Simulation summary

formula  symmetry  system  theory  remark  result
Ga2Se2Te  I41md  uniaxial strain ε = -1% along [001]  PBEsol  -  lowest optical phonon at the zone centre (negative if imaginary) 38.95 cm⁻¹; mean electronic relative permittivity 7.417; long-wavelength refractive index (mean over directions) 2.723; birefringence (extraordinary less ordinary index) -0.120
Cd2Zn2S3Se  R3m  -  GW (G0W0 from PBE)  -  computed smallest direct gap 2.110 eV
Mg3ZnO4  Pm-3m  under biaxial strain of +2% in the (001) plane  HSE06  -  computed smallest direct gap 4.902 eV
K2CaZrS4  P2/m  -  LDA  -  bulk modulus 51 GPa
La2AgSi  Fm-3m  -  BLYP  without LO-TO splitting  highest zone-center phonon 151 cm⁻¹
RbLiZn3O4  Cm  -  LDA  -  computed smallest direct gap 1.682 eV
BaSr2SnO  P4/mmm  -  PBEsol  -  transverse speed of sound in a polycrystal 2.520 km/s; elastic Debye temperature 272.2 K
KPN2  Fd-3m  at the lattice parameters of RbPN2  BLYP  -  computed smallest direct gap 2.401 eV
CuAlSnSe4  I-4  +2% biaxial strain in the (001) plane, other dimensions held  HSE06  -  mean distance to the nearest neighbour 2.449 Å; shortest distance from Al to its first shell of neighbours 2.419 Å; longest distance from Al to its first shell of neighbours 2.419 Å
SrCdCu2As2  P-3m1  -  PBEsol  -  density of states within about 0.2 eV of the Fermi level 0.131 states/eV per atom; shear modulus (Hill average) 23.65 GPa; Young's modulus (Hill average) 64.15 GPa; elastic constant C11 158.9 GPa; elastic constant C12 63.36 GPa; elastic constant C13 45.09 GPa
H4SnNI3  R3  -  MACE-MPA-0 (machine-learned potential)  -  bulk modulus 9 GPa
LaPdSi  P-6m2  uniaxial strain ε = -1.2% along [1-100]  r2SCAN-L  -  volume 22.5 Å³ per atom